Simulation summary

Calculations on SrAuP (space group #119) with r2SCAN yield an elastic constant C33 of 149.4 GPa, an elastic constant C44 of 28.67 GPa, a polycrystalline Poisson's ratio ν (Hill average) of 0.294, a polycrystalline longitudinal elastic wave velocity vl of 3.964 km s⁻¹, a polycrystalline transverse sound velocity of 2.140 km s⁻¹ and a θD from the mean sound velocity of 249.1 K.